{"formula": "loss of one F atom from adsorbed SiF2 to the Mo(110) surface, leaving SiF* and F*, at an oxygen precoverage of 10.7 atoms per nm²", "case": "A = 1.12 nm²", "xc": "r²SCAN+rVV10//rev-vdW-DF2", "remark": "not checked against measurements; the layer rearranges into a higher form than its reference, and a lower one may exist; the layer has a lower arrangement that the search missed", "reaction energy for separately adsorbed reactants and products [eV]": -0.45}
{"formula": "low-density a-InGaZnO4 (ρ = 4.75 g/cm³)", "case": "O atom (bonded to 1 Ga and 2 Zn at 1.80 to 2.01 Å), quenched sample no. 6, free of defects", "xc": "HSE06 on r²SCAN geometries", "remark": "such values missed their lab check; a learned potential made the glass", "C_Q (e²qQ/h) of ¹⁷O [MHz]": 4.08}
{"formula": "alpha-quartz SiO2", "sg": "No. 154", "case": "nitrogen substituting for oxygen complexed with phosphorus substituting for silicon (N(O)–P(Si)), charge +1, spin 1/2, about C1 symmetry, nucleus: P with 3 O at 1.53 Å and 1 N at 1.62 Å, part of the defect, 1.62 Å from the atom with the most spin", "xc": "PBEsol on HSE06 geometries", "remark": "the isotropic part lacks core polarization; in a test radical the isotropic part was over 25% off the all-electron value", "isotropic hfcc a(³¹P) [MHz]": -84.2, "³¹P anisotropic hyperfine coupling constant b (A∥ = a + 2b) [MHz]": 2.04}
{"formula": "unimolecular gas-phase decomposition of BH3(OH2) to BH3 + H2O", "xc": "r²SCAN-D4//ωB97X-D3(BJ)", "remark": "not checked against measurements", "bond dissociation energy D_0 [eV]": 0.54}
{"formula": "the reaction RhCl* → Rh* + Cl* on Rh(211) precovered with 23.4 Si per nm²", "case": "1.07 nm² cell", "xc": "r²SCAN+rVV10//rev-vdW-DF2", "remark": "the same calculation in rev-vdW-DF2 missed its lab check on clean surfaces' barriers; the layer has a lower arrangement that the search missed; the surface itself rearranges; the layer rearranges into a lower form than its reference; only an estimate, as no saddle converged; the slab's lower magnetic state isn't used; a reactant or product has no intact minimum; the top lies below the separated reactants or products", "transition-state energy relative to that on the clean surface, both referenced to the gas phase [eV]": -2.02}
{"formula": "reaction of adsorbed TaNI3 with adsorbed H to form adsorbed TaNI2 and HI on the N-terminated (10-11) surface of ε-TaN", "xc": "harmonic transition-state theory on r²SCAN+rVV10//rev-vdW-DF2", "remark": "the same calculation in rev-vdW-DF2 missed its lab check on barriers; the barrier may be too low, as DFT didn't follow the whole path; the saddle is mainly another motion than the bond's breaking", "log₁₀(k_1/s⁻¹), forward step, per site with θ = 1 for each adsorbed reactant, T = 200 °C": -15.2, "log₁₀(k_1/s⁻¹), forward step, per site with θ = 1 for each adsorbed reactant, T = 300 °C": -10.1, "log₁₀(k_1/s⁻¹), forward step, per site with θ = 1 for each adsorbed reactant, T = 400 °C": -6.5, "lg(k_rev/s⁻¹) at 300 °C, site-normalised, unit coverages": 5.4}
{"formula": "amorphous Ta2O5 with 4.7 OH/nm²", "case": "reaction O-H* + MoO2Cl2 → O-MoO2Cl* + HCl at a full inhibitor layer of ethanol (bound by EtOH + OH* → C2H5O* + H2O; 4.7 per nm²), less one molecule per cell,, surface cell area 1.27 nm², p = 10 Pa", "xc": "transition-state theory on rev-vdW-DF2//r²SCAN+rVV10", "remark": "not checked against measurements; from a constrained structure, not a true saddle; one patch of a glass that a learned potential made; the products lie above the transition state; the slab has a lower form; with estimated vibrations", "log10 k_fwd (k_fwd in s⁻¹, adsorbed reactant) at 400 °C": 10.0}
{"formula": "wurtzite GaN doped with 33.3% La on the cation sites", "case": "(0001) film, -3% biaxial strain, one Ga32La16N48 SQS", "xc": "r²SCAN+rVV10", "effective coordination number of Ga": 3.8, "average first-shell bond length of Ga [Å]": 1.957, "effective coordination number of La": 4.1, "average first-shell bond length of La [Å]": 2.382, "effective coordination number of N": 3.1, "average first-shell bond length of N [Å]": 1.995}